Simulation summary

formula & symmetry & system & functional & remark & result \\
\hline
HfZr3O8 & I-42m & interstitial Hf & HSE06 & further charges may be stable & transition level above valence band (+1/0) 4.53 eV; transition level below conduction band (+1/0) 1.31 eV \\
Ba2NdSbO6 & R-3, No. 148 & V_Ba defect & r²SCAN with HSE06 band edges & 4f levels left out & transition level above valence band (-1/-2) 1.05 eV; transition level below conduction band (-1/-2) 4.67 eV \\
Cu2HgSiTeS3 & Cm, No. 8 & Mg_Cu defect & HSE06 & - & transition level above valence band (+1/0) 1.20 eV; transition level below conduction band (+1/0) 0.01 eV \\
ZnGa2Se4 & P-42m & Zn vacancy & HSE06 & - & transition level above valence band (+2/+1) 0.64 eV; transition level below conduction band (+2/+1) 1.53 eV; transition level above valence band (+1/0) 0.66 eV; transition level below conduction band (+1/0) 1.52 eV; transition level above valence band (0/-1) 1.13 eV; transition level below conduction band (0/-1) 1.04 eV \\
CaTe2O5 & P21/c & N on O's site, site 4e at 0.2 0.52 0.85 & HSE06 & further charges may be stable & transition level above valence band (+3/+2) 0.20 eV; transition level below conduction band (+3/+2) 4.51 eV; transition level above valence band (+2/+1) 1.09 eV; transition level below conduction band (+2/+1) 3.63 eV; transition level above valence band (+1/-1) 1.55 eV; transition level below conduction band (+1/-1) 3.16 eV \\
RbPaS3 & Pm-3m, No. 221 & Pa_i defect & HSE06 & further charges may be stable & transition level above valence band (+4/+3) 1.00 eV; transition level below conduction band (+4/+3) 1.13 eV; transition level above valence band (+3/+2) 1.38 eV; transition level below conduction band (+3/+2) 0.75 eV; transition level above valence band (+2/0) 1.54 eV; transition level below conduction band (+2/0) 0.58 eV \\
O1-nickel(IV) oxide & P-3m1, No. 164 & V_Ni defect & r²SCAN+rVV10 with HSE06 band edges & further charges may be stable & transition level above valence band (+1/0) 1.10 eV; transition level below conduction band (+1/0) 1.38 eV; transition level above valence band (0/-1) 1.75 eV; transition level below conduction band (0/-1) 0.73 eV; transition level above valence band (-1/-2) 2.14 eV; transition level below conduction band (-1/-2) 0.34 eV \\
Sr2GaAlSe5 & Cmc21, No. 36 & La_Sr defect, Wyckoff site 4a, x = 0, y = 0.12, z = 0.38 & HSE06 & - & transition level above valence band (+1/0) 2.24 eV; transition level below conduction band (+1/0) 0.03 eV \\